First-principles data

According to HSE, Mg on Hf's site next to Ti on Hf's site in HfO2 (Pca21) (remark: the host may rearrange around Mg_Hf–Ti_Hf(+1); a lower state of Mg_Hf–Ti_Hf(+1) may be missing; shallow levels aren't counted) has a highest stable q of 1 e. At the HSE level, the (0001) surface of tungsten sulfoselenide (P-3m1, trigonal) (outermost layer Se, subsurface W, from the bulk band edges) shows an electron affinity of 3.5 eV. At the HSE level, VIrSe4 (Cm, monoclinic) shows a computed energy band gap of an isolated layer of 1.02 eV. At the r²SCAN+rVV10 level, the (100) surface of ordered InSb0.75As0.25 (P-43m, cubic) (outermost layer a half-occupied layer of SbAs, subsurface 2 In) shows a half the trace of the surface stress tensor (tensile positive) of 0.8 N/m.